Computed values

compound; space group; theory; remark; result
ordered Cd0.5Zn0.5S0.75Se0.25; Amm2; LDA; -; mh* (harmonic average over directions) 0.258 m₀
Cu2ZnSiS3Te; Cm; r2SCAN; doubtful; mh* (harmonic average over directions) 0.760 m₀
SnSi5C6; C222; HLE16; -; mh* (harmonic average over directions) 0.539 m₀
Ga4Al3PAs6; R3m; r2SCAN; -; mh* (harmonic average over directions) 0.203 m₀
ordered CdS0.4Se0.4Te0.2; R3m; AK13; -; mh* (harmonic average over directions) 0.494 m₀
ordered Cd2As0.5P0.5At; I-4; PBEsol; -; "mh* (harmonic average over directions) 0.104 m₀; Voigt–Reuss–Hill shear modulus 10.36 GPa; Hill Young's modulus EH 28.30 GPa; highest Γ-point phonon frequency of the simulation cell 342.9 cm^-1; energy of mixing ΔE_mix (reference states: Cd2PAt and Cd2AsAt, both in space group I-42d) 0.692 meV atom⁻¹; VRH Poisson's ratio 0.366"
ordered Cd0.25Hg0.75HBr; P1; PBEsol; doubtful; mh* (harmonic average over directions) 4.480 m₀
ScAgS2; R-3m; optB86b-vdW; -; mh* (harmonic average over directions) 0.452 m₀
CsHTe; P2_1/m; LDA; -; mh* (harmonic average over directions) 0.707 m₀
Ba2SrIn2O6; C2/m; PBEsol; doubtful; mh* (harmonic average over directions) 2.216 m₀
LiScSeTe; P3m1; r2SCAN+rVV10; -; mh* (harmonic average over directions) 0.326 m₀
Ba2MgSe2Cl2; I4/mmm; r2SCAN+rVV10+SOC; -; mh* (harmonic average over directions) 0.686 m₀